According to r2SCAN meta-GGA, the Mössbauer signal from 99Ru nuclei in ScRuPtGa (No. 216) has a Ru isomer shift relative to Ru metal of -0.63 mm/s and an e²qQ for Ru of 0.00 mm/s.
At the r2SCAN meta-GGA level, Sr2AuZnSn2 (P-6m2) shows a computed bandgap energy of 0.00 eV.